Calculated properties

HSE06+D3(BJ)//r2SCAN+rVV10 gives a 4-atom Pt cluster on a free monolayer of MoS2, with one top S in 16 missing (unreacted with the surface) (remark: the same calculation in r2SCAN+rVV10 missed its lab check; the flat form isn't level) an energy of the heaped or upright form less the flat-lying form of -0.63 eV.

DFT-PBEsol gives TiO2 in its rutile form ((001) epilayer at 50% of the pseudomorphic strain on RuO2, SG P42/mnm) (remark: not checked against measurements) a lowest zone-center optical phonon (24-atom cell, no LO-TO splitting) of 40 cm-1 and a highest zone-center optical phonon (24-atom cell, no LO-TO splitting) of 819 cm-1.

r2SCAN+rVV10 predicts that SnCl4 adsorbed on Ge(100)-(2×1), with one H on each dimer atom (1.28 nm² cell) has a shortest distance from the molecule's Sn to the surface's H of 2.94 Å.

transition-state theory on HSE06-D3(BJ)//r2SCAN+rVV10 predicts that the reaction AsH3(g) + H* → AsH2* + H2(g) (exchange with a surface group; the two bonds swap partners) at a surface Si atom at a step's edge on hydrogen-terminated Si(001)-2×1 surface with SB steps in the non-rebonded configuration (A = 4.73 nm² per surface cell) (remark: not checked against measurements) has a log10 of the rate of crossing the barrier in s⁻¹ (from the gas at 1 Torr, per free site, 400 °C) of -10.3, a log10 of the rate of crossing the barrier in s⁻¹ (from the gas at 1 Torr, per free site, 600 °C) of -7.2, a log10 of the rate of crossing the barrier in s⁻¹ (from the gas at 1 Torr, per free site, 800 °C) of -5.2, a log10 of the rate of crossing the barrier in s⁻¹ (from the gas at 1 Torr, per free site, 1000 °C) of -3.8, a log10 of the rate constant of crossing the barrier in s⁻¹ (from the adsorbed state, 400 °C) of -3.1 and a log10 of the rate constant of crossing the barrier in s⁻¹ (from the adsorbed state, 600 °C) of 0.3.

ωB97M-V//r2SCAN+rVV10 predicts that an inhibitor layer of aniline (bound by aniline → C6H6N* + H*) on adsorbate-free amorphous Al2O3 (A = 1.11 nm² per cell) (remark: r2SCAN+rVV10 missed its lab check on layers' densities and losses; one patch of a glass that a learned potential made) has a reaction energy per added molecule (from 0 to 0.9 per nm²) of -2.02 eV, a reaction energy per added molecule (from 0.9 to 1.8 per nm²) of -1.38 eV, a reaction energy per added molecule (from 1.8 to 2.7 per nm²) of -1.28 eV and a reaction energy per added molecule (from 2.7 to 3.6 per nm²) of -0.95 eV.

DFT-r2SCAN predicts that the Ru-F complex (substitutional Ru and off-center substitutional F on two Al sites) in aluminium (space group Fm-3m) (108-atom host supercell) (remark: not checked against measurements; may include binding to the vacancy beside F; may not be converged with the k-mesh; only an order of magnitude, with no vibrational entropy) has a log10 of the equilibrium pairing constant (the pairs' concentration over the product of the lone atoms', all per host atom, in dilute solution at 100 °C) of 2.5 and a log10 of the equilibrium pairing constant (the pairs' concentration over the product of the lone atoms', all per host atom, in dilute solution at 400 °C) of 1.7.

r2SCAN+rVV10 predicts that the reaction I* + H* → HI(g) (recombinative desorption) at two bonded surface atoms (Ge-I and Ge-H) on otherwise H-passivated Si(110) surface (A = 1.25 nm² per surface cell) (remark: not checked against measurements) has a reaction energy (to the separated products) of 2.45 eV, a reaction energy (to the adsorbed products, before desorption) of 2.02 eV and a desorption energy of the gaseous product of 0.43 eV.

r2SCAN+rVV10 predicts that the reaction O-[C4H12NSi]* + HfCpCl3 → O-Hf(C5H5)Cl2* + [C4H12NSi]Cl (HfCpCl3 = trichloro(cyclopentadienyl)hafnium) at a full inhibitor layer of bis(dimethylamino)dimethylsilane (bound by SiMe2(NMe2)2 + H* → SiC4H12N* + C2H7N; 2.1 per nm²), less one molecule per cell, on amorphous SiO2 with 4.1 OH per nm² (1.45 nm² cell) (remark: one patch of a glass that a learned potential made; the reference layer relaxed to a lower form; the slab has a lower form) has a Bader charge of the reacting O atom at the transition state of -1.58 e, a Bader charge of the reacting Si atom at the transition state of 2.94 e, a Bader charge of the reacting Hf atom at the transition state of 2.41 e and a Bader charge of the reacting Cl atom at the transition state of -0.71 e.